formula  space group  system  method  remark  result
intermetallic TiPtAl<sub>5</sub>  #123  neutral point defect V<sub>Al</sub> (12-fold site), 28-atom cell  vdW-DF-cx  -  electronic density of states near the Fermi level (within about 0.4 eV) 0.445 states/eV per atom
Sr<sub>2</sub>Zr<sub>2</sub>Sb<sub>2</sub>OF<sub>2</sub>  #139  neutral point defect V<sub>Sr</sub>, 36-atom cell  optB88-vdW  -  electronic density of states near the Fermi level (within about 0.4 eV) 0.307 states/eV per atom
Nb<sub>4</sub>B<sub>2</sub>SnS  #187  neutral point defect B<sub>S</sub>, 32-atom cell  PBEsol  doubtful: the average over energy may be far from the value at the Fermi level itself, and can even change the other way  electronic density of states near the Fermi level (within about 0.4 eV) 0.396 states/eV per atom
La<sub>5</sub>As<sub>4</sub>Sb  #71  point defect Te<sub>As</sub> (site 1 of 2), 1 in 12  PBEsol  doubtful: it relaxed to a cell whose proportions differ from the given one's by over 8%  electronic density of states near the Fermi level (within about 0.4 eV) 0.170 states/eV per atom
intermetallic Y<sub>4</sub>Zn<sub>3</sub>In  #166  neutral point defect He<sub>i</sub>, 32-atom cell  PBEsol  -  electronic density of states near the Fermi level (within about 0.4 eV) 0.755 states/eV per atom
intermetallic NiAu<sub>3</sub>  #12  point defect Zn<sub>Ni</sub>, 1 in 8  BEEF-vdW  -  electronic density of states near the Fermi level (within about 0.4 eV) 0.613 states/eV per atom
intermetallic Ni<sub>3</sub>AuInBi  #156  point defect Hg<sub>In</sub>, 1 in 6  r2SCAN+rVV10  -  electronic density of states near the Fermi level (within about 0.4 eV) 0.553 states/eV per atom
vanadium hafnium tantalum carbide V<sub>2</sub>HfTa<sub>2</sub>C<sub>5</sub>  #160  -  OFR2  -  electronic density of states near the Fermi level (within about 0.4 eV) 0.373 states/eV per atom
Sn<sub>2</sub>SiGe<sub>3</sub>  #119  -  PBEsol  -  electronic density of states near the Fermi level (within about 0.4 eV) 0.073 states/eV per atom
Sc<sub>2</sub>NO  #166  neutral point defect B<sub>i</sub>, 28-atom cell  AM05  -  electronic density of states near the Fermi level (within about 0.4 eV) 0.213 states/eV per atom
intermetallic Li<sub>2</sub>Tl  #63  point defect Ag<sub>Tl</sub>, 1 in 12  PBEsol  -  electronic density of states near the Fermi level (within about 0.4 eV) 0.295 states/eV per atom
intermetallic MnPt<sub>4</sub>Zn<sub>3</sub>  #47  -  r2SCAN  -  electronic density of states near the Fermi level (within about 0.4 eV) 0.231 states/eV per atom; DOS spin polarization near E<sub>F</sub> -6.31 %; G<sub>H</sub> 74.03 GPa; Hill-averaged Young's modulus 196.8 GPa; highest spin moment of any atom 4.177 μB; ν<sub>H</sub> 0.329
C15 TiCo<sub>2</sub>  #227  point defect Ca<sub>Ti</sub>, 1 in 8  LDA  -  electronic density of states near the Fermi level (within about 0.4 eV) 1.382 states/eV per atom
CaLa<sub>2</sub>SbN  #123  neutral point defect La<sub>Ca</sub>, 40-atom cell  r2SCAN+SOC  -  electronic density of states near the Fermi level (within about 0.4 eV) 0.616 states/eV per atom
A15 Ta<sub>3</sub>Au  -  point defect Hf<sub>Au</sub>, 1 in 8  r2SCAN  -  electronic density of states near the Fermi level (within about 0.4 eV) 0.993 states/eV per atom
ScZnGaAl  Pmmm  Ta substituting for Sc, 1 in 8  r2SCAN  -  electronic density of states near the Fermi level (within about 0.4 eV) 0.283 states/eV per atom